DFT results

When the reaction O-H* + CoCp2 → O-Co(C5H5)* + CpH (CoCp2 = bis(cyclopentadienyl)cobalt) on amorphous HfO2 with 6.7×10¹⁴ OH/cm² (10 Pa gas pressure, 1.19 nm² cell) is calculated with transition-state theory on HSE06-D3(BJ)//r2SCAN+rVV10 (remark: r2SCAN+rVV10 missed its lab check on sticking probabilities; a spin crossing wasn't calculated; its electronic state is in doubt; one patch of a glass that a learned potential made), the log10 of the net rate per site in s⁻¹, ignoring competing reactions (150 °C) is -5.9, the log10 of the net rate per site in s⁻¹, ignoring competing reactions (250 °C) is -4.0, the log10 of the net rate per site in s⁻¹, ignoring competing reactions (350 °C) is -3.4 and the log10 of the net rate per site in s⁻¹, ignoring competing reactions (450 °C) is -3.0.
When the reaction Ru(EtCp)* + H2 → RuH* + EtCpH on methylated amorphous SiO2 (a model of SiOCH), with 2.8 Si-CH3 and 1.4 OH per nm², carrying the product of O-H* + Ru(EtCp)(NC4H4) → O-Ru(EtCp)* + pyrrole (10 Pa gas pressure, 1.45 nm² cell) is calculated with transition-state theory on r2SCAN+rVV10 (remark: not checked against measurements; from a constrained structure, not a true saddle; one patch of a glass that a learned potential made; the adsorbed and transition states count from slightly different forms of the surface; the reference surface relaxed to a lower form; the slab may have a lower form; with estimated vibrations), the log10 of the net rate per site in s⁻¹, ignoring competing reactions (150 °C) is -29.4, the log10 of the net rate per site in s⁻¹, ignoring competing reactions (250 °C) is -22.2, the log10 of the net rate per site in s⁻¹, ignoring competing reactions (350 °C) is -17.3 and the log10 of the net rate per site in s⁻¹, ignoring competing reactions (450 °C) is -13.8.
We ran transition-state theory on rev-vdW-DF2//r2SCAN+rVV10 on the reaction [C4H9S]* + Co(CO)3(NO) → [C4H9S]Co(CO)2(NO)* + CO at a full inhibitor layer of butanethiol (bound by BuSH → C4H9S* + ½ H2; 6.1 per nm²) on pristine Cu(111) (10 Pa gas pressure, 1.48 nm² cell) (remark: not checked against measurements; from a constrained structure, not a true saddle; the final products' energy is unknown; with estimated vibrations) and found that its log10 of the net rate per site in s⁻¹, ignoring competing reactions (150 °C) is -42.9, its log10 of the net rate per site in s⁻¹, ignoring competing reactions (250 °C) is -34.7 and its log10 of the net rate per site in s⁻¹, ignoring competing reactions (350 °C) is -29.2.
We ran transition-state theory on rev-vdW-DF2//r2SCAN+rVV10 on the reaction HfCp(OMe)3 → Hf(C5H5)(OMe)2* + OMe* (HfCp(OMe)3 = (cyclopentadienyl)trimethoxohafnium) at a full inhibitor layer of butanethiol (bound by BuSH → C4H9S* + ½ H2; 6.1 per nm²), less one molecule per cell, on pristine W(110) (10 Pa gas pressure, 1.48 nm² cell) (remark: not checked against measurements; from a constrained structure, not a true saddle; the final products' energy is unknown; the inhibitors move aside, over an unknown barrier; the reference layer relaxed to a lower form; with estimated vibrations) and found that its log10 of the net rate per site in s⁻¹, ignoring competing reactions (150 °C) is -48.4, its log10 of the net rate per site in s⁻¹, ignoring competing reactions (250 °C) is -40.4 and its log10 of the net rate per site in s⁻¹, ignoring competing reactions (350 °C) is -34.9.
When the reaction [C8H17S]* + MoO2Cl2 → Cl* + [C8H17S]MoO2Cl* at a full inhibitor layer of 1-octanethiol (bound by OctSH → C8H17S* + ½ H2; 5.6 per nm²), less one molecule per cell, on bare (100) face of TiN (10 Pa gas pressure, 1.78 nm² cell) is calculated with transition-state theory on rev-vdW-DF2//r2SCAN+rVV10 (remark: not checked against measurements; from a constrained structure, not a true saddle; in the adsorbed product the ligand only bridges to the surface; other bonds change too; the reference layer relaxed to a lower form; the top may be a constrained point on the way into the layer; the top of the way in, as none of the reaction's own was located; with estimated vibrations), the log10 of the net rate per site in s⁻¹, ignoring competing reactions (250 °C) is -3.4, the log10 of the net rate per site in s⁻¹, ignoring competing reactions (400 °C) is -2.7 and the log10 of the net rate per site in s⁻¹, ignoring competing reactions (550 °C) is -2.7.